Calculated properties

Formula; Space group; Method; Result
Sr2AgGaN; No. 11; r2SCAN; "Ag 4d orbital occupancy per atom 9.8; EF-referenced center of mass of the occupied Ag 4d partial DOS -5.00 eV; Ga 4s orbital occupancy per atom 1.4; EF-referenced center of mass of the occupied Ga 4s partial DOS -5.62 eV; Ga 4p orbital occupancy per atom 2.0; EF-referenced center of mass of the occupied Ga 4p partial DOS -2.57 eV"
TlYGeS4; No. 11; r2SCAN+rVV10; "Tl 6s orbital occupancy per atom 1.9; centre of gravity of the occupied Tl 6s states with respect to the top of the valence band -3.83 eV; Tl 6p orbital occupancy per atom 0.8; Y 4d orbital occupancy per atom 1.7; Ge 4s orbital occupancy per atom 1.1; centre of gravity of the occupied Ge 4s states with respect to the top of the valence band -10.03 eV"
Rb2Sn(OH)6; No. 148; r2SCAN; "O 2p orbital occupancy per atom 5.1; centre of gravity of the occupied O 2p states with respect to the top of the valence band -1.80 eV; H 1s orbital occupancy per atom 0.3; centre of gravity of the occupied H 1s states with respect to the top of the valence band -4.68 eV"
MnPd4Pt; P2/m; r2SCAN; "Mn 3d orbital occupancy per atom 5.4; EF-referenced center of mass of the occupied Mn 3d partial DOS -3.07 eV; Pd 4d orbital occupancy per atom 9.3; EF-referenced center of mass of the occupied Pd 4d partial DOS -2.61 eV; Pt 5d orbital occupancy per atom 9.0; EF-referenced center of mass of the occupied Pt 5d partial DOS -3.22 eV"
CuAu6Zn2; No. 136; r2SCAN; "Cu 3d orbital occupancy per atom 9.8; EF-referenced center of mass of the occupied Cu 3d partial DOS -2.57 eV; Au 5d orbital occupancy per atom 9.8; EF-referenced center of mass of the occupied Au 5d partial DOS -4.71 eV; Zn 3d orbital occupancy per atom 10; EF-referenced center of mass of the occupied Zn 3d partial DOS -7.74 eV"
SmGd3Al4O12; No. 6; r2SCAN; "Al 3p orbital occupancy per atom 0.7; centre of gravity of the occupied Al 3p states with respect to the top of the valence band -3.76 eV; O 2p orbital occupancy per atom 5.0; centre of gravity of the occupied O 2p states with respect to the top of the valence band -2.10 eV"
RbBiGeO4; No. 11; r2SCAN; "Ge 4s orbital occupancy per atom 0.6; centre of gravity of the occupied Ge 4s states with respect to the top of the valence band -6.53 eV; Ge 4p orbital occupancy per atom 1.0; centre of gravity of the occupied Ge 4p states with respect to the top of the valence band -3.83 eV; O 2p orbital occupancy per atom 5.0; centre of gravity of the occupied O 2p states with respect to the top of the valence band -2.20 eV"
Ti5Si2Te; I4/mcm; r2SCAN; "Te 5p orbital occupancy per atom 4.3; EF-referenced center of mass of the occupied Te 5p partial DOS -5.05 eV"
LaCo4Ga; P6/mmm; r2SCAN; "La 5d orbital occupancy per atom 2.5; EF-referenced center of mass of the occupied La 5d partial DOS -2.74 eV; La 4f orbital occupancy per atom 0.2; EF-referenced center of mass of the occupied La 4f partial DOS -1.89 eV; Co 3d orbital occupancy per atom 7.7; EF-referenced center of mass of the occupied Co 3d partial DOS -2.58 eV"
Sr3In2Ge2; Immm; r2SCAN; "Ge 4p orbital occupancy per atom 3.7; EF-referenced center of mass of the occupied Ge 4p partial DOS -1.89 eV"
RbSrSbS4; No. 11; r2SCAN+rVV10; "Rb 4p orbital occupancy per atom 6.0; centre of gravity of the occupied Rb 4p states with respect to the top of the valence band -9.89 eV; Sb 5s orbital occupancy per atom 1.3; centre of gravity of the occupied Sb 5s states with respect to the top of the valence band -10.47 eV; Sb 5p orbital occupancy per atom 2.6; S 3p orbital occupancy per atom 4.9"
CoMn2(PO4)3; No. 2; r2SCAN+U; "Co 3d orbital occupancy per atom 7.1; centre of gravity of the occupied Co 3d states with respect to the top of the valence band -3.17 eV; Mn 3d orbital occupancy per atom 4.8; centre of gravity of the occupied Mn 3d states with respect to the top of the valence band -4.47 eV; P 3p orbital occupancy per atom 1.0; centre of gravity of the occupied P 3p states with respect to the top of the valence band -6.06 eV"